{"formula": "H interstitial in amorphous In-Mg-O (In:Mg = 5:1)", "case": "145-atom supercell, sample 5", "xc": "HSE", "remark": "a learned potential made the glass; not checked against measurements; the RPA puts such levels lower in energy", "E_c − E(+1/-1) between the ground-state sites of the two charge states (q = -1: hydride only) [eV]": -1.27, "trap depth below E_C of the (+1/-1) level, with the energetically preferred site taken for each charge [eV]": -1.05}
{"formula": "Si(100)-(2×1), with one H on each dimer atom", "case": "Ta atom (in a molecule with no bond to the surface; bonded to 5 N) of intact adsorbed Ta(NMe2)5, coverage 0.85 per nm²", "xc": "HSE06 ΔSCF on r2SCAN+rVV10 geometries", "remark": "its lab check passed, but had no case like this; its calibration, in a metal, may not carry over; less sure for a transition metal in a compound", "Ta 4f7/2 core ionization energy (relative to the vacuum level of the surface with no adsorbate, calibrated using one experimental peak) [eV]": 28.62}
{"formula": "Nb", "sg": "No. 229", "case": "unsupported (110) film with a thickness of 3.99 nm, made, 17-layer slab at 300 K, current in the [11̄1̄] direction, from site projections within atomic spheres", "xc": "r²SCAN", "remark": "a lower magnetic state may have been missed", "G_layer/G_total (ballistic, layer 7 from the top) [%]": 6.1, "G_layer/G_total (ballistic, layer 8 from the top) [%]": 6.2, "G_layer/G_total (ballistic, layer 9 from the top) [%]": 6.2}
{"formula": "B1 MgO", "case": "substitutional rhodium on the magnesium site, charge +2, spin 1/2, about D4h symmetry", "xc": "PBEsol on HSE06 geometries", "combined contribution of all magnesium atoms to the net spin magnetisation [electrons]": 0.02, "combined contribution of all oxygen atoms to the net spin magnetisation [electrons]": 0.39, "combined contribution of all rhodium atoms to the net spin magnetisation [electrons]": 0.59}
{"formula": "PtAl2", "sg": "Fm-3m", "case": "fluorite-type structure, in tension along [110], other stresses relaxed", "xc": "r²SCAN", "remark": "past the first instability in r2SCAN", "true stress at 17.5% elongation [GPa]": 23.9}
{"formula": "ordered Hf₀.₅Zr₀.₅O₂", "sg": "No. 7", "case": "gallium–tungsten defect pair (Ga_{Hf}–W_{Hf}), polar orthorhombic phase, Hf and Zr in alternate (001) planes, charge 0, spin 1/2, about C1 symmetry, nucleus: Zr with 7 O at 2.06 to 2.27 Å, 3.39 Å from the atom with the most spin", "xc": "DD-PBE0 on HSE06 geometries", "remark": "not checked against measurements", "quadrupole interaction constant eQV_zz/h for zirconium-91 [MHz]": 30.8}
{"formula": "amorphous oxide with a metal composition of In:Ga:Zn = 5:1:3", "case": "O atom (bonded to 2 In and 2 Zn; 3.45 Å from the defect) at interstitial H (charge -1; as a hydroxyl; nearest metals Zn at 2.3 Å, In at 2.6 Å, Ga at 2.8 Å, In at 2.9 Å and Zn at 3.0 Å)", "xc": "LAK on r2SCAN geometries", "remark": "such values missed their lab check; a learned potential made the glass; it may ionize in a larger cell; metals trap two of the electrons, and in HSE06 such forms are almost never as stable as charge +1; the sign means little, as η is near 1", "nuclear quadrupole coupling constant C_Q of ¹⁷O [MHz]": 0.64}
{"formula": "the gas-phase reaction CuCp(PF3) → CuCp + PF3", "xc": "a collision-limit estimate on ωB97M(2)//PBE0-D3(BJ)", "remark": "not checked against measurements", "upper bound on log10(k∞/s⁻¹) at 200 °C": -4.9, "upper bound on log10(k∞/s⁻¹) at 300 °C": -0.8, "upper bound on log10(k∞/s⁻¹) at 400 °C": 2.1}
{"formula": "Zr(NMe2)4 adsorbed on 4H-SiC(0001), with one H on each top Si atom", "case": "coverage 1.02 per nm², intact", "xc": "r2SCAN+rVV10", "adsorbate charge state from Bader charge analysis (net charge, electron gain negative) [e]": 0.00, "adsorption-induced vacuum level shift [eV]": -0.05}
{"formula": "α-cristobalite SiO2(101) with 4.9 single silanols per nm²", "case": "reaction O-Si(NCO)3* + NH3 → O-Si(NCO)2(NH2)* + HNCO (co-reactant's ligand exchange; following O-H* + Si(NCO)4 → O-Si(NCO)3* + HNCO; the grafted Si is bonded to one O of the surface), 1.63 nm² cell", "xc": "transition-state theory on r2SCAN+rVV10", "remark": "this method missed its lab check on barriers; other bonds change too; the reference surface relaxed to a lower form", "log10 of the gas-surface reaction rate per available site (s⁻¹) at a reactant partial pressure of 1 Torr and 100 °C": -3.0, "log10 of the gas-surface reaction rate per available site (s⁻¹) at a reactant partial pressure of 1 Torr and 200 °C": -2.0, "log10 of the gas-surface reaction rate per available site (s⁻¹) at a reactant partial pressure of 1 Torr and 300 °C": -1.3, "log10 of the gas-surface reaction rate per available site (s⁻¹) at a reactant partial pressure of 1 Torr and 400 °C": -0.8, "log10 of the first-order rate constant in s⁻¹ for barrier crossing from the adsorbed state at 100 °C": 0.1, "log10 of the first-order rate constant in s⁻¹ for barrier crossing from the adsorbed state at 200 °C": 2.9}
{"formula": "an extra Ni atom in amorphous ZrO2", "case": "Fermi level at mid-gap", "xc": "DD-PBE0 on r2SCAN geometries", "remark": "not checked against measurements; a learned potential made the glass", "most stable charge state [e]": 2}
{"formula": "surface obtained by adding 4.8 Cl atoms per nm² to bare Mo(110)", "case": "recoil ejection of Cl from the surface, 0.84 nm² slab at 0 K, Cl launched at 4.749 eV along the outward normal from 0.01 Å below the top atom, 3 bonds to substrate Mo, single run", "xc": "r2SCAN molecular dynamics", "backward pull on the Cl atom 10.28 fs into the trajectory [eV/Å]": 1.93, "backward pull on the Cl atom 22.4 fs into the trajectory [eV/Å]": 1.92, "backward pull on the Cl atom 36.72 fs into the trajectory [eV/Å]": 1.51, "backward pull on the Cl atom 50.86 fs into the trajectory [eV/Å]": 1.09, "backward pull on the Cl atom 71.02 fs into the trajectory [eV/Å]": 0.64, "backward pull on the Cl atom 94.45 fs into the trajectory [eV/Å]": 0.36}
{"formula": "rutile SnO₂", "sg": "No. 136", "case": "fluorine–nitrogen defect pair (F_{O}–N_{O}), charge +1, spin 1/2, about C2v symmetry, nucleus: O with 3 Sn at 2.05 to 2.09 Å, 2.9 Å from the atom with the most spin, mean of 4 alike", "xc": "HSE", "isotropic hyperfine interaction with the oxygen-17 nucleus [MHz]": -2.26, "¹⁷O anisotropic HFCC A_aniso (A∥ = A_iso + 2A_aniso) [MHz]": -2.79, "¹⁷O C_Q [MHz]": 6.59, "asymmetry of the EFG tensor": 0.24, "atomic spin population (Voronoi partitioning) [electrons]": 0.013, "net p-electron spin within the atom's projector augmented-wave sphere [electrons]": 0.011}
{"formula": "amorphous oxide with a metal composition of In:Ga:Zn = 1:2:1", "case": "O atom (bonded to 1 In and 2 Ga; 2.89 Å from the defect) at an O vacancy holding one H (charge -1; as H on metal; the missing O was bonded to 2 In and 1 Ga; nearest metals Zn at 1.6 Å, Ga at 1.7 Å, In at 2.3 Å, In at 2.5 Å and In at 3.7 Å)", "xc": "LAK on r2SCAN geometries", "remark": "such values missed their lab check; a learned potential made the glass; metals trap two of the electrons, and in HSE06 such forms are almost never as stable as charge +1", "nuclear quadrupole coupling constant C_Q of ¹⁷O [MHz]": 5.47}
{"formula": "monoclinic HfO₂", "sg": "No. 14", "case": "tin–titanium defect pair (Sn_{Hf}–Ti_{Hf}), charge +1, spin 1/2, about C1 symmetry, nucleus: Sn with 7 O at 2.03 to 2.37 Å, part of the defect, 2.27 Å from the atom with the most spin", "xc": "DD-PBE0 on HSE06 geometries", "remark": "the isotropic part lacks core polarization", "¹¹⁹Sn isotropic hyperfine parameter [MHz]": 72.5, "¹¹⁹Sn dipolar hyperfine coupling T (A∥ = a_iso + 2T) [MHz]": 3.39}
{"formula": "lithium tantalum oxide LiTaO₃", "sg": "No. 161", "case": "cleavage along the (011̄2) plane, LiNbO₃-type lattice, fracture surfaces ending in Li and O respectively, their top layers 1.03 Å apart in the bulk", "xc": "r²SCAN", "remark": "on a k-mesh that may miss the band edges", "theoretical band gap at a rigid opening of 0.15 Å [eV]": 4.07, "theoretical band gap at a rigid opening of 0.3 Å [eV]": 3.66, "theoretical band gap at a rigid opening of 0.45 Å [eV]": 3.26, "theoretical band gap at a rigid opening of 0.6 Å [eV]": 2.90, "theoretical band gap at a rigid opening of 0.8 Å [eV]": 2.47, "theoretical band gap at a rigid opening of 1.05 Å [eV]": 2.02}
{"formula": "a-InGaZnO₄", "case": "In atom (neighbours O at 2.12, 2.12, 2.14 and 2.16 Å; H at 1.80 Å; nearest metal Zn at 2.98 Å; 1.8 Å from the defect) at interstitial H (charge -1; as H on metal; nearest metals In at 1.8 Å, In at 2.2 Å, Zn at 2.4 Å, Ga at 3.1 Å and Ga at 3.3 Å)", "xc": "HSE06 ΔSCF on r2SCAN geometries", "remark": "not checked against measurements; a learned potential made the glass; usually not the lowest form at this charge; includes a lasting rearrangement of the glass; without the cell's charged background, about 0.2 eV higher per unit of positive charge", "In 3d core-level shift (CLS) from the mean In binding energy in the pristine film [eV]": 0.05}
{"formula": "an O vacancy holding one H in amorphous Sn-Zn oxide (Sn:Zn = 1:1)", "case": "mean over sites", "xc": "r²SCAN", "remark": "a learned potential made the glass; not checked against measurements; the RPA puts such levels lower in energy; some of its traps are shallow in r2SCAN, and may ionise in a larger cell", "(+1/-1) transition level below the conduction band [eV]": -0.70, "thermodynamic transition level ε(+1/-1) measured downwards from the CBM, after any downhill hop in each charge state [eV]": -0.92}
{"formula": "wurtzite ZnO(101̄0) fluorinated to 11.9 F/nm²", "case": "surface Zn atom (bonded to 3 O, and to F of the adsorbate; 2.6 Å below the adsorbate-free surface's top heavy atom) beside reacted HF (split into F (on Zn) and H (on O)), θ = 0.75 nm⁻²", "xc": "r2SCAN+rVV10", "remark": "the surface is metastable, as it has a lower form; other products may be lower", "shortest Zn–O bond length [Å]": 1.88, "largest bonded Zn–O distance [Å]": 2.00, "d(Zn–F_ads) [Å]": 2.07}
{"formula": "monoclinic Ga₂O₃", "case": "iron–hydrogen defect pair (Fe_{Ga}–Hᵢ), charge 0, spin 2, on the Ga site with 6 O at a mean 2.00 Å, about C1 symmetry, nucleus: O with 3 Ga at 1.85 to 2.08 Å and 1 Fe at 2.07 Å, 2.07 Å from the atom with the most spin", "xc": "PBEsol on HSE06 geometries", "isotropic hyperfine interaction with the oxygen-17 nucleus [MHz]": -9.45, "¹⁷O anisotropic HFCC A_aniso (A∥ = A_iso + 2A_aniso) [MHz]": -2.20, "¹⁷O C_Q [MHz]": -2.94, "atomic spin population (Voronoi partitioning) [electrons]": 0.073}
{"formula": "gas-phase reaction between Ta(CH₃)₃Cl₂ and atomic H yielding Ta(CH₂)(CH₃)₂Cl₂ and H₂ by abstraction", "xc": "transition-state theory with Eckart tunneling on r2SCAN-D4//ωB97X-D3(BJ)", "remark": "not checked against measurements", "log10 of the bimolecular rate constant in cm³/(molecule·s) at 100 °C (high-pressure limit)": -10.2, "log10 of the bimolecular rate constant in cm³/(molecule·s) at 200 °C (high-pressure limit)": -10.2, "log10 of the bimolecular rate constant in cm³/(molecule·s) at 300 °C (high-pressure limit)": -10.1, "log10 of the bimolecular rate constant in cm³/(molecule·s) at 400 °C (high-pressure limit)": -10.0}
{"formula": "ordered In₀.₂₅Al₀.₇₅P", "sg": "No. 215", "case": "substitutional cerium on the aluminum site, alloy with ordered site occupancies", "xc": "r2SCAN with HSE06 band edges", "remark": "such peaks were too low in GaN; not checked against measurements", "peak emission energy E_em for electron capture at charge +1 (if radiative) [eV]": 1.58}
{"formula": "In₂O₃ (amorphous)", "case": "reaction In-O + H2 → In-H + H-O of one molecule with one In-O bond, attack at In 5-fold coordinated by O, leaving O 3-fold coordinated by In at 100° and 141° to the reacting bond, one 2.05 Å bond chosen for low product energy", "xc": "r2SCAN+rVV10", "remark": "a learned potential made the glass; reducing the cations instead may be far more favourable; the attacked bond doesn't fully break", "theoretical E_g (Γ point, TS) [eV]": 1.18, "theoretical zone-centre energy gap of the cell at the product geometry [eV]": 1.34}
{"formula": "Pd(111) (clean surface)", "case": "O atom (in OH; bonded to H, and to Pd of the surface; accepting an H bond from O) of reacted H2O2 (split into 2 × OH (on Pd)), θ = 0.95 nm⁻²", "xc": "r2SCAN ΔSCF on r2SCAN+rVV10 geometries", "remark": "not checked against measurements; other products may be lower", "vacuum-referenced O 1s binding-energy shift ΔE_b (adsorbate-free work function φ added) from O attached to H and O in gaseous H₂O₂ [eV]": -6.12, "initial-state part of the O 1s shift (relative to O bonded to H and O in gaseous H2O2, after adding the adsorbate-free surface's work function) [eV]": -1.50, "final-state (screening) part of the O 1s shift (relative to O bonded to H and O in gaseous H2O2, after adding the adsorbate-free surface's work function) [eV]": -4.62}
{"formula": "Pd monomer at an A step (square microfacet) on Rh(111)", "xc": "transition-state theory on PBEsol", "remark": "the same calculation in r2SCAN+rVV10 missed its lab check on barriers", "adatom jump rate per path on the terrace at 25 °C [s⁻¹]": 9.4e+09, "adatom jump rate per path on the terrace at 100 °C [s⁻¹]": 2.6e+10}
{"formula": "restructured amorphous Si₃N₄ with fluorine and NH", "case": "one impact of a neutral 15 eV Ar atom, incident at 0° to the surface normal, trajectory 1.77 Å from H (height 0.7 Å above the top) and 1.30 Å from a top-level N, 0 K slab, depth zero at the host's highest atom and increasing inward", "xc": "r2SCAN molecular dynamics", "remark": "one trajectory, not a mean; a learned potential made the glass", "kinetic energy of the projectile at t = 1.3 fs [eV]": 15.00, "kinetic energy of the projectile at t = 8.8 fs [eV]": 14.85, "kinetic energy of the projectile at t = 16.3 fs [eV]": 13.84, "kinetic energy of the projectile at t = 25.3 fs [eV]": 10.00, "kinetic energy of the projectile at t = 35.8 fs [eV]": 5.11, "kinetic energy of the projectile at t = 40.3 fs [eV]": 3.26}
{"formula": "Si–O bond cleavage in the titanium silicate cluster model SiF₃–OTi(OH)₃ by F⁻ in aqueous solution", "case": "3 additional explicit water molecules, 1 M etchant, associative pathway, not the lowest path found", "xc": "ωB97M-V/SMD//B3LYP-D4", "remark": "this method missed its lab check; the metal has fewer neighbors than in many solids, so may react far more easily than its film; the metal may hold too few waters; forms with a further bridge, which can be much lower, were left out", "Δ‡G at 25 °C (greatest increase from the reactants or any preceding local minimum) [kJ/mol]": 55.1}
{"formula": "gas-phase dissociation ScCl2(NMe2)⁻ → ScCl(NMe2)⁻ + Cl", "xc": "ωB97M-V//ωB97X-D3(BJ)", "remark": "not checked against measurements", "E_diss at 0 K [eV]": 5.59}
{"formula": "gaseous Zr(N(CH3)2)3I", "xc": "ωB97X-D3(BJ)", "μ_tot [D]": 3.95}
{"formula": "second transition state (TS2) of Ga–As bond oxidation by Br₂ in water, GaCl₂(H₂O)–AsH₂ GaAs model cluster", "case": "3 further explicit waters, etchant at 1 mol/L, multistep oxidation; at this point: Ga-As breaks", "xc": "ωB97M-V/SMD//B3LYP-D4", "Wiberg bond index of the Ga–As bond to the leaving group": 0.10, "IAO partial charge of the central Ga [e]": 1.04, "IAO atomic charge on the departing As atom [e]": 0.39}
{"formula": "gallium nitride GaN", "sg": "No. 186", "case": "Ga-site Ni at an a-type TED, Burgers vector 1/3⟨11-20⟩, line along [0001], glide plane (1-100), core structure: 8 ring, one defect per 10.4 Å of line", "xc": "r²SCAN", "d_min(Ni–X) in bulk, X = any neighboring atom, charge state 0 [Å]": 1.94, "Löwdin atomic charge on Ni in the bulk (q = 0) [e]": 1.37, "Hirshfeld magnetic moment of Ni in the bulk in charge state 0 [μ_B]": 1.85, "ΔV_rel (bulk, q = 0) [Å³]": -0.6}
{"formula": "vacancy-mediated diffusion of substitutional Ru paired with a vacancy on the Al sublattice along the Σ3 (112)[11̄0] symmetric tilt boundary of CsCl-type IrAl", "xc": "r²SCAN", "remark": "not checked against measurements; the defect's lowest form includes an antisite, and might come apart; not relaxed in its magnetic state", "segregation energy referenced to the identical defect in bulk IrAl (negative values favor segregation) [eV]": -0.56}